Calculated properties

the gas-phase dissociation MnCpF → MnCp + F was studied in r2SCAN-D4//ωB97X-D3(BJ) (remark: not checked against measurements), where its D_0 equals 5.39 eV.
the gas-phase dissociation GaF3(SMe2) → GaF2(SMe2) + F was studied in ωB97M-V//ωB97X-D3(BJ) (remark: not checked against measurements), where its D_0 equals 5.48 eV.
the gas-phase dissociation GeF2Br → GeFBr + F was studied in ωB97M-V//ωB97X-D3(BJ) (remark: not checked against measurements), where its D_0 equals 3.06 eV.
F atom loss from gaseous ZrF2(NH2) to form ZrF(NH2) was studied in PBE0-D3(BJ)//ωB97X-D3(BJ) (remark: not checked against measurements; a ground state's spin is unsure), where its D_0 equals 6.87 eV.